DFT results

[WC] TiVW (P3m1): near-Fermi-level density of states (DOS, window half-width ≈ 0.2 eV) = 1.259 states/eV per atom, mean Fermi speed = 2.773 10⁵ m/s
[HSE06] Ta3Fe (P4/mmm): near-Fermi-level density of states (DOS, window half-width ≈ 0.2 eV) = 0.550 states/eV per atom, spin polarization near EF = 22.36 %, largest on-site spin moment = 2.410 Bohr magnetons